## Ag₆As₂O₆SSe (space group R3)
DFT (r2SCAN) results
remark: without LO-TO splitting
top optical phonon: 1043 cm-1

## RuY₂Zn (space group P4/mmm)
revTPSS results
density of states within about 0.2 eV of the Fermi level: 0.676 states/eV per atom

## MoNbPd (space group P4/nmm), (001) in-plane biaxial strain of +2%, no out-of-plane cell relaxation
DFT (LDA) results
density of states within about 0.2 eV of the Fermi level: 0.727 states/eV per atom

## N₄Nb₂RuTi (space group P-3m1), keeping the TiMo₂RuN₄ lattice
r²SCAN-L results
computed band gap: 0.00 eV

## BaPbPdSi₂ (space group I4mm), keeping the BaPdGeSi₂ lattice
DFT (r2SCAN) results
lowest optical phonon at the zone centre (negative if imaginary): 61.29 cm⁻¹

## Al₅As₄Ga₂Sb₃ (space group R3m)
N12 results
lowest optical phonon at the zone centre (negative if imaginary): 32.13 cm⁻¹

## PbNb2O6 (space group C2/m)
GW (G0W0@r²SCAN) results
computed smallest direct gap: 4.458 eV

## Au2Cu3 (space group I4/mmm), at 3 GPa
PBEsol+SOC results
density of states within about 0.2 eV of the Fermi level: 0.295 states/eV per atom

## ordered Cs₀.₅Rb₀.₅H₂N (space group Pm)
DFT (LDA) results
computed smallest direct gap: 1.899 eV

## ZrSn3S7Se (space group P3m1)
TPSS results
remark: doubtful: it includes the strain energy of another functional's geometry
energy of formation: -0.70 eV/atom

## CaLaPd2As2 (space group C2/m)
DFT (PBEsol) results
volume: 21.2 Å³/atom

## ordered Hf₀.₂₅Zr₀.₇₅S₀.₇₅Se₁.₂₅ (space group P3m1)
DFT (LDA) results
computed smallest direct gap: 0.859 eV

## Cd₄Li₅ (space group P-3m1)
MACE-MPA-0 (machine-learned potential) results
volume: 18.9 Å³/atom

## In4GeSb2Se (space group I-42m)
DFT (PBEsol) results
lowest optical phonon at the zone centre (negative if imaginary): 37.83 cm⁻¹

## Na2Ga2TeSe3 (space group C2)
DFT (r2SCAN) results
mean electron mass: 0.24 m_e

## CaHfSb (space group P4/nmm)
PET-OMat-S (machine-learned potential) results
remark: without LO-TO splitting
top optical phonon: 189 cm-1